r2SCAN meta-GGA predicts that V_{Se}^0 (site 1 of 2) in RbCrSe2 (space group R3m) (calculated in a cell of 28 atoms) has an average nearest-neighbor outward relaxation at the defect site of 0.170 Å and a displacement d_max of the most displaced host atom of 0.170 Å.

rVV10 predicts that a neutral Br vacancy (site 1 of 8) in Ca2HfThBr12 (space group Pmm2) (32-atom cell) has an average nearest-neighbor outward relaxation at the defect site of 0.240 Å and a displacement d_max of the most displaced host atom of 0.247 Å.

r2SCAN meta-GGA gives V_{Sn}^0 (4-fold site) in Sr2Rh4AgSn3 (space group P-4m2) (calculated in a cell of 30 atoms) an average nearest-neighbor outward relaxation at the defect site of 0.136 Å and a displacement d_max of the most displaced host atom of 0.143 Å.

r2SCAN meta-GGA gives Ag_{W}^0 (4-fold site) in YAgW2O8 (space group C2/m) (calculated in a cell of 24 atoms) an average nearest-neighbor outward relaxation at the defect site of 0.089 Å and a displacement d_max of the most displaced host atom of 0.586 Å.

r2SCAN meta-GGA gives V_{N}^0 (next to 1 Al, 4 Sc and 1 Y) in Y3Sc4AlN8 (space group P2) (calculated in a cell of 32 atoms) an average nearest-neighbor outward relaxation at the defect site of 0.086 Å and a displacement d_max of the most displaced host atom of 0.190 Å.

r2SCAN meta-GGA gives V_{S}^0 (next to 3 Cd and 1 Hg) in CdHg2ZnS4 (space group R3m) (calculated in a cell of 32 atoms) an average nearest-neighbor outward relaxation at the defect site of -0.267 Å and a displacement d_max of the most displaced host atom of 1.475 Å.

HSE06 hybrid DFT predicts that V_{Se}^0 (next to 3 Pb and 3 Sn) in Pb2SnSe2Te (space group P3m1) (calculated in a cell of 24 atoms) has an average nearest-neighbor outward relaxation at the defect site of -0.135 Å and a displacement d_max of the most displaced host atom of 0.415 Å.

DFT (PBEsol) gives Zn_{Mg}^0 in Mg2ZnIn8 (space group P4/mmm) (calculated in a cell of 33 atoms) an average nearest-neighbor outward relaxation at the defect site of -0.032 Å and a displacement d_max of the most displaced host atom of 0.068 Å.

r2SCAN meta-GGA predicts that Zr_{Mo}^0 in Ti2Zr2MoC5 (space group R3m) (calculated in a cell of 40 atoms) has an average nearest-neighbor outward relaxation at the defect site of 0.060 Å and a displacement d_max of the most displaced host atom of 0.060 Å.

r2SCAN meta-GGA gives Hf_{Mo}^0 in HfTiMoSi6 (space group P2) (calculated in a cell of 36 atoms) an average nearest-neighbor outward relaxation at the defect site of 0.048 Å and a displacement d_max of the most displaced host atom of 0.074 Å.

r2SCAN meta-GGA predicts that V_{Mo}^0 in Mo2Si3C5 (space group Cm) (calculated in a cell of 30 atoms) has an average nearest-neighbor outward relaxation at the defect site of 0.124 Å and a displacement d_max of the most displaced host atom of 0.244 Å.

r2SCAN meta-GGA gives a neutral Ge-on-Si antisite in Ge9Si (space group I-4) (40-atom cell) an average nearest-neighbor outward relaxation at the defect site of 0.041 Å and a displacement d_max of the most displaced host atom of 0.041 Å.

r2SCAN meta-GGA gives V_{Sb}^0 (4-fold site) in BaCu2Sb2 (space group P4/nmm) (calculated in a cell of 30 atoms) an average nearest-neighbor outward relaxation at the defect site of 0.165 Å and a displacement d_max of the most displaced host atom of 0.182 Å.

r2SCAN meta-GGA gives V_{Ca}^0 (next to 9 Ca and 3 La) in Ca4La (space group R-3m) (calculated in a cell of 35 atoms) an average nearest-neighbor outward relaxation at the defect site of -0.026 Å and a displacement d_max of the most displaced host atom of 0.255 Å.

DFT (PBEsol) gives a neutral Ag vacancy (site 2 of 3) in Ag3Te (space group C2/m) (32-atom cell) an average nearest-neighbor outward relaxation at the defect site of -0.023 Å and a displacement d_max of the most displaced host atom of 0.142 Å.

r2SCAN meta-GGA gives V_{Al}^0 (site 1 of 2) in TaRu5Al4 (space group P-1) (calculated in a cell of 30 atoms) an average nearest-neighbor outward relaxation at the defect site of -0.038 Å and a displacement d_max of the most displaced host atom of 0.083 Å.